{"formula": "atomic Cl adsorbed on Si-terminated PtSi(011) (axes b < a < c) precovered with 6.3 Cl per nm²", "case": "1.58 nm² cell", "xc": "r2SCAN+rVV10//rev-vdW-DF2", "remark": "the same calculation in rev-vdW-DF2 missed its lab check on clean surfaces; the layer rearranges into a higher form than its reference, and a lower one may exist", "adsorption energy (negative if bound) [eV]": -2.43, "change in adsorption energy from the clean surface (positive if weaker) [eV]": 1.58}
{"formula": "SiC", "sg": "F-43m", "case": "cleavage on the (100) plane, cut between atomic planes 1.09 Å apart, with Si outermost on one side and C on the other", "xc": "HSE06 on r2SCAN geometries", "remark": "not checked against measurements; may depend on the slab's thickness", "relaxed work of separation (both faces together, in the 1×1 cell) [J/m²]": 10.36}
{"formula": "hydroxylated α-Al2O3(0001) with a bridging OH density of 15.3 nm⁻²", "case": "band of the bend of CH bonded to two C (mixed with the skeletal bend at C bonded to two C and Si; the 8th highest in wavenumber of 9 such; one mode per cell) at the reacting site after the step O-H* + SiPh(OMe)3 → O-SiPh(OMe)2* + MeOH, cell area 1.4 nm²", "xc": "r2SCAN+rVV10", "remark": "such values missed their lab check in r2SCAN+rVV10; the product may have lower forms", "harmonic wavenumber [cm-1]": 762}
{"formula": "decomposition of RuF5* to RuF4* + F* on Ru/Si-terminated RuSi(110) in the CsCl structure type, preloaded with 4.1 I/nm²", "case": "surface cell area 0.97 nm²", "xc": "RPBE//rev-vdW-DF2", "remark": "the layer rearranges into a higher form than its reference, and a lower one may exist; no saddle, as the path falls straight to the products", "energy of the proposed path's top relative to the gas-phase reactant [eV]": -0.97}
{"formula": "α-cristobalite SiO2(101) with 4.9 single silanols per nm²", "case": "surface O atom (bonded to H and Si, and to W of the adsorbate; 0.1 Å above the adsorbate-free surface's top heavy atom) beside the adsorbed product of the step W(CO)6 → W(CO)5* + CO, coverage 0.61 per nm²", "xc": "PBEsol ΔSCF on r2SCAN+rVV10 geometries", "remark": "its lab check passed, but had no case like this; the product may have lower forms", "core-level O 1s binding energy (from the vacuum level of the adsorbate-free surface, calibrated to one measured line) [eV]": 539.23, "core-level O 1s binding-energy shift (relative to the substrate's own line) [eV]": 1.29}
{"formula": "hexagonal NV", "sg": "P-6m2", "case": "solute Ca atoms, chemical-potential range limited by precipitation of the pure elements or by vacancies forming spontaneously, without other compounds as competing phases", "xc": "RPBE on r2SCAN geometries", "remark": "the same calculation in r2SCAN missed its lab check; a structure wasn't relaxed in its final electronic state; this route is in doubt", "equilibrium activation energy of diffusion by V vacancies, from its most stable site (V-rich) [eV]": 5.70, "equilibrium activation energy of diffusion by V vacancies, from its most stable site (N-rich) [eV]": 3.75}
{"formula": "In-Ga-O in the amorphous phase (In:Ga at. ratio 1:2)", "case": "O atom (bonded to 3 Ga at 1.87 to 2.07 Å), quenched sample no. 4, free of defects", "xc": "r2SCAN with semicore states", "remark": "such values missed their lab check; a learned potential made the glass", "quadrupole coupling C_Q of ¹⁷O [MHz]": 3.60}
{"formula": "elementary step CH3OH* → CH3O* + H* on Ru(0001) precovered with 1.3 cyclopentadienyl groups per nm²", "case": "surface cell area 1.59 nm²", "xc": "r2SCAN+rVV10//rev-vdW-DF2", "remark": "the same calculation in rev-vdW-DF2 missed its lab check on clean surfaces' barriers", "activation barrier from the adsorbed reactant [eV]": 0.67, "reverse activation barrier from the separately adsorbed products [eV]": 1.42}
{"formula": "HfO2", "sg": "Pca21", "case": "In on Hf's site, charge 0, spin 1/2, about C1 symmetry, nucleus: Hf with 7 O at 2.09 to 2.24 Å, 3.54 Å from the atom with the most spin", "xc": "DD-PBE0 on HSE06 geometries", "remark": "a lower, rearranged state exists; the electron may be partly the host's own; the isotropic part lacks core polarization", "isotropic ¹⁷⁷Hf hyperfine coupling a [MHz]": -11.8, "axial ¹⁷⁷Hf hyperfine coupling b (A∥ = a + 2b) [MHz]": -0.37}
{"formula": "amorphous In-Ga-Zn oxide (In:Ga:Zn = 2:1:3)", "case": "O atom (bonded to 1 Ga and 3 Zn; 3.12 Å from the defect) at an O vacancy holding one H (charge -1; as H on metal; the missing O was bonded to 2 In and 1 Ga; nearest metals In at 1.9 Å, Ga at 1.9 Å, In at 2.4 Å, Zn at 2.6 Å and Zn at 3.3 Å)", "xc": "LAK on r2SCAN geometries", "remark": "such values missed their lab check; a learned potential made the glass; it may ionize in a larger cell; metals trap two of the electrons, and in HSE06 such forms are almost never as stable as charge +1", "quadrupole coupling C_Q of ¹⁷O [MHz]": -3.16}
{"formula": "reaction Ni(CH2CHCH2)(Cp)* → Ni(CH2CHCH)(Cp)* + H* on Ni/Si-terminated NiSi(111) precovered with 4.3 I per nm²", "case": "surface cell area 1.16 nm²", "xc": "harmonic transition-state theory on RPBE//rev-vdW-DF2", "remark": "the layer rearranges into a higher form than its reference, and a lower one may exist; any barrier to entering the layer is left out; may be too fast, as any rise to the separated fragments isn't counted", "log10 of the reaction probability per collision from the gas (300 °C, if the layer doesn't block it)": -20.2}
{"formula": "In-Zn-O in the amorphous phase (In:Zn at. ratio 1:3)", "case": "In atom (bonded to 5 O; 3.29 Å from the defect) at an O vacancy holding two H (charge +2; as one H on metal and a hydroxyl; the missing O was bonded to 1 In and 3 Zn; nearest metals In at 1.9 Å, Zn at 2.2 Å, Zn at 2.2 Å, Zn at 2.3 Å and In at 3.3 Å)", "xc": "DFT-r2SCAN", "remark": "not checked against measurements; a learned potential made the glass; without the cell's charged background, about 0.2 eV higher per unit of positive charge; with the core hole its sign may differ", "initial-state In 1s binding-energy shift (relative to its element's mean in the defect-free film) [eV]": 0.27, "initial-state In 1s binding-energy shift (relative to the same atom without the defect) [eV]": 0.13}
{"formula": "Ga-Zn-O in the amorphous phase (Ga:Zn at. ratio 2:1)", "case": "Zn atom (bonded to 3 O and 1 H; to 4 O without the defect; 1.75 Å from the defect) at an O vacancy holding one H (charge -1; as H on metal; the missing O was bonded to 2 Ga and 1 Zn; nearest metals Ga at 1.6 Å, Zn at 1.8 Å, Ga at 3.1 Å, Zn at 3.4 Å and Ga at 3.5 Å)", "xc": "LAK on r2SCAN geometries", "remark": "such values missed their lab check; a learned potential made the glass; metals trap two of the electrons", "quadrupole coupling C_Q of ⁶⁷Zn [MHz]": 13.5}
{"formula": "aqueous Si-O scission with F⁻ as the etching species (Si(OSiH3)F2-OSiH3 cluster for SiO2)", "case": "2 additional explicit water molecules, 1 M etchant, associative mechanism", "xc": "LC-ωPBE-D3(BJ)/SMD//B3LYP-D4", "remark": "this method missed its lab check; no saddle was found, so a constrained structure stands in for it; in ωB97M-V/SMD it lies below a neighboring minimum, so is no barrier from that side", "Gibbs energy of the first transition state relative to the separated reactants (Si-F forms, 25 °C) [kJ/mol]": 34.6}
{"formula": "the reaction RhF6* + H* → RhF5* + HF* on Si-terminated MnP-type RhSi(011) (axes b < a < c) precovered with 12.6 H per nm²", "case": "1.58 nm² cell", "xc": "RPBE//rev-vdW-DF2", "remark": "it may split as it lands; the layer rearranges into a higher form than its reference, and a lower one may exist; only an estimate, as no saddle converged", "activation barrier from the separately adsorbed reactants [eV]": 1.41}
{"formula": "wurtzite GaN", "sg": "P63mc", "case": "Zn–Li complex (Zn_Ga–Li_i), charge 0, atom: N with 1 Li at 1.93 Å, 3 Ga at 1.93 to 1.95 Å and 1 Zn at 2.11 Å, 1.9 Å from the defect", "xc": "PBEsol ΔSCF on r2SCAN geometries", "remark": "such values missed their lab check", "core-level N 1s binding-energy shift (relative to the perfect crystal) [eV]": -0.24}
{"formula": "amorphous InGaZnO_x (In/Ga/Zn molar ratio 3/1/1)", "case": "Zn atom (bonded to 5 O; 3.93 Å from the defect) at an O vacancy (charge 0; the missing O was bonded to 2 In and 2 Zn; nearest metals In at 1.6 Å, In at 1.8 Å, Zn at 2.3 Å, Zn at 2.5 Å and Zn at 3.2 Å)", "xc": "LAK on r2SCAN geometries", "remark": "such values missed their lab check; a learned potential made the glass; includes a lasting rearrangement of the glass", "quadrupole coupling C_Q of ⁶⁷Zn [MHz]": -16.2}
{"formula": "a single Ru adatom at a B step (with a triangular microfacet) of Re(0001)", "xc": "transition-state theory on r2SCAN+rVV10", "remark": "this method missed its lab check on barriers", "rate per path of hopping on the terrace (25 °C) [s⁻¹]": 41000, "rate per path of hopping on the terrace (100 °C) [s⁻¹]": 1.7e+06, "rate per path of hopping on the terrace (250 °C) [s⁻¹]": 1.1e+08, "rate per path of hopping on the terrace (400 °C) [s⁻¹]": 1.2e+09}
{"formula": "clean AlN(10-10) surface", "case": "ordered monolayer of the amine C4H11N (R-NH2 → RNH2*, R = butyl), 3.24 molecules per square nanometre, with 1 in the computational cell", "xc": "rev-vdW-DF2", "remark": "this kind of calculation missed its lab check; such tilts were far too large; protons moved, so the layer isn't quite the equation's product", "tilt of the tails from the surface normal [degrees]": 64}
{"formula": "monoclinic Al7N8Sc", "sg": "Cm", "case": "Li on the Sc site, alloy with ordered site occupancies", "xc": "r2SCAN with HSE06 band edges + a polaron self-interaction correction", "zero phonon line (electron capture at charge -1) [eV]": 3.05, "relaxation energy (electron capture at charge -1) [eV]": 0.76, "mean phonon energy (electron capture at charge -1) [meV]": 75, "lower bound on the Huang Rhys factor (electron capture at charge -1)": 10.1, "classical barrier to nonradiative capture (electron capture at charge -1) [eV]": 1.71, "emission width at 300 K (electron capture at charge -1) [eV]": 0.60}
{"formula": "polar Pca2₁ phase of HfO2 with 12.5 cat.% Gd and compensating vacancies on 3.12% of O sites", "case": "(001) film with ε_xx = ε_yy = -2% in the film plane, one Hf28Gd4O62 SQS supercell, homogeneous reversal via space group Pbcm, O atoms traversing the cation planes", "xc": "DFT-r2SCAN", "remark": "the same calculation in r2SCAN+rVV10 missed its lab check; real films switch at far lower fields", "intrinsic coercive field from the path's steepest slope (forward) [MV/cm]": 22.2, "intrinsic coercive field from the path's steepest slope (backward) [MV/cm]": 17.3}
{"formula": "gaseous Fe(CO)4(N2)⁻", "case": "doublet, in loosely held pieces, anion of: tetracarbonyl(dinitrogen)iron", "xc": "ωB97X-D3(BJ)", "Hirshfeld charge on the Fe atom [e]": -0.16, "Hirshfeld spin population on the Fe atom": 0.82}
{"formula": "In-Ga-O in the amorphous phase (In:Ga at. ratio 1:1)", "case": "In atom (with a share of the trapped electrons; neighbours O at 2.09, 2.14 and 2.15 Å; nearest metal Ga at 2.60 Å; 1.66 Å from the defect) at an O vacancy with one H 2.1 Å away (charge -1; as H on metal; the missing O was bonded to 3 Ga; the metals nearest to the vacant site are Ga at 1.7 Å, In at 1.7 Å, Ga at 2.7 Å, Ga at 3.3 Å and Ga at 3.4 Å)", "xc": "LAK ΔSCF on r2SCAN geometries", "remark": "not checked against measurements; a learned potential made the glass; metals trap two of the electrons, and in HSE06 such forms are almost never as stable as charge +1; includes a lasting rearrangement of the glass; without the cell's charged background, about 0.2 eV higher per unit of positive charge", "core-level In 3d binding-energy shift (relative to its element's mean in the defect-free film) [eV]": 0.19}
{"formula": "amorphous InGaZnO4 capped with amorphous Al2O3", "case": "Sn on Ga's site with added H (charge +2; 1.1 Å into the amorphous InGaZnO4 from the interface; nearest its centre are O at 0.9 Å, H at 1.2 Å and Sn at 1.2 Å) in a stack", "xc": "PBEsol on HSE06 geometries", "remark": "atoms' shifts narrowly missed their lab check; one small model of the interface; includes a wider rearrangement of the stack", "initial-state Ga 2p binding-energy shift caused by the defect (one atom 3.5 Å from the defect's centre) [eV]": -0.03, "initial-state Ga 2p binding-energy shift caused by the defect (one atom 3.6 Å from the defect's centre) [eV]": 0.52, "initial-state Ga 2p binding-energy shift caused by the defect (one atom 3.8 Å from the defect's centre) [eV]": 0.22, "initial-state O 1s binding-energy shift caused by the defect (one atom 4.1 Å from the defect's centre) [eV]": 0.10, "initial-state O 1s binding-energy shift caused by the defect (one atom 4.3 Å from the defect's centre) [eV]": 0.25}